vdW-DF predicts that a neutral Ge antisite on the Se site (Ge_Se) (next to 3 Ge) in GeSb2Se4 [No. 160] (28-site supercell, all Δμ = 0 relative to the elemental phases) (remark: doubtful: it includes the strain energy of another functional's geometry) has a defect formation energy of 1.63 eV. PBEsol predicts that a neutral H interstitial in hcp Re [P63/mmc] (48-atom cell, from the pure elements) (remark: doubtful) has a defect formation energy of -0.15 eV. SevenNet-0+D3(BJ) (machine-learned potential) gives a neutral missing Se atom (v_Se) (site 2 of 6) in HfZr3S2Se6 [No. 6] (24-site supercell, all Δμ = 0 relative to the elemental phases) a defect formation energy of 2.74 eV. PBE predicts that a neutral Hf vacancy (15-fold site) in Hf5Ga3 [P63/mcm] (32-atom cell, Ga-rich) (remark: doubtful: it includes the strain energy of another functional's geometry) has a defect formation energy of 2.76 eV. PBE+D3(BJ) gives a neutral missing S atom (v_S) in CdI2-type HfS2 (supercell size: 27 atoms, chemical potential limit: Hf-rich) a defect formation energy of 1.44 eV. r2SCAN gives a neutral missing Pd atom (v_Pd) (site 2 of 3) in vysotskite (PdS) [No. 84] (supercell size: 32 atoms, chemical potential limit: Pd-rich) a defect formation energy of 2.68 eV. PBE predicts that a neutral missing Al atom (v_Al) (next to 8 Al, 2 Nb and 2 Ta) in ordered Ta0.5Nb0.5Al3 [No. 12] (24-site supercell, all Δμ = 0 relative to the elemental phases) (remark: doubtful: it includes the strain energy of another functional's geometry) has a defect formation energy of 2.11 eV. MS2 gives a neutral missing Be atom (v_Be) in BeMg2S2Se [No. 156] (24-site supercell, all Δμ = 0 relative to the elemental phases) (remark: doubtful: it includes the strain energy of another functional's geometry) a defect formation energy of 3.89 eV. r2SCAN gives a neutral interstitial B atom (B_i) in B2 NiAl [No. 221] (supercell size: 32 atoms, chemical potential limit: Al-rich) a defect formation energy of 3.21 eV. PBEsol predicts that a neutral Y antisite on the La site (Y_La) in LaYAl2O6 [No. 155] (40-site supercell, all Δμ = 0 relative to the elemental phases) has a defect formation energy of -0.01 eV. SevenNet-l3i5 (machine-learned potential) predicts that a neutral Ru-on-Co antisite in RuIrCo [P3m1] (27-atom cell, from the pure elements) has a defect formation energy of -0.16 eV. PET-OMat-S (machine-learned potential) predicts that the neutral N self-interstitial (N_i) in YSc2N3 [No. 164] (24-site supercell, all Δμ = 0 relative to the elemental phases) has a defect formation energy of 3.09 eV.